Computed values

We ran PET-OMAD-S+D3(BJ) (machine-learned potential) on Al2MgGeO6 (No. 164) (-0.8% biaxial strain in the (0001) plane) and found that its strain energy Es is 1.727 meV/atom and its avg. in-plane stress (+ = tension) is -3.399 GPa. We ran vdW-DF-C09 on 2H-WTe2 (-1.5% uniaxial strain along [11-20]) and found that its strain energy Es is 2.422 meV/atom and its applied uniaxial stress (σ > 0 for tension) is -2.176 GPa. When NbHfBa2O6 (No. 225) (+1% biaxial strain in the (111) plane) is calculated with PET-OMAD-S (machine-learned potential), the strain energy Es is 2.537 meV/atom and the avg. in-plane stress (+ = tension) is 2.894 GPa. We ran MS-B86bl on NaInO2 (R-3m) (-1.6% uniaxial strain along [1-100]) and found that its strain energy Es is 2.108 meV/atom and its applied uniaxial stress (σ > 0 for tension) is -2.982 GPa. When W2CrSe4Te2 (P3m1) (+1.5% biaxial strain in the (0001) plane, other dimensions held) is calculated with rev-vdW-DF2, the strain energy Es is 5.827 meV/atom and the avg. in-plane stress (+ = tension) is 2.772 GPa. We ran PET-OMAD-S (machine-learned potential) on ordered Cd0.25Hg0.75Te (No. 31) (-2.25% biaxial strain in the (001) plane, other dimensions held) and found that its strain energy Es is 10.61 meV/atom and its avg. in-plane stress (+ = tension) is -2.308 GPa. When Al3Cu2NiZrSc2 (No. 38) (+2.25% biaxial strain in the (100) plane) is calculated with r²SCAN (remark: doubtful), the strain energy Es is 2.960 meV/atom. We ran GFN1-xTB (tight binding) on kawazulite (Bi2Te2Se) (+1.5% uniaxial strain along [1-100]) and found that its strain energy Es is 0.671 meV/atom and its applied uniaxial stress (σ > 0 for tension) is 0.517 GPa.